Simulation summary

compound; symmetry; case; method; remark; calculated electronic band gap [eV]; experiment
t-zirconium dioxide; -; under uniaxial strain of -1% in the [110] direction; DFT-LDA; -; 3.99; unstrained ZrO2 (tetragonal, P42/nmc): band gap 5.8 eV
monoclinic ordered WSe1.25Te0.75; No. 8; under uniaxial strain of +0.75% in the [001] direction; PBE+D3(BJ); doubtful: the k-points may have missed a band edge, or a crossing of bands; 0.77; -
wurtzite magnesium telluride; -; -; HSE06@PBE; -; 3.13; band gap 3.49 eV (β, wurtzite, direct)
molybdenum ditelluride; -; nanosheet, uniaxial strain of +1.5% in the sheet plane, transverse to the shortest primitive vector; DFT-LDA; -; 1.19; -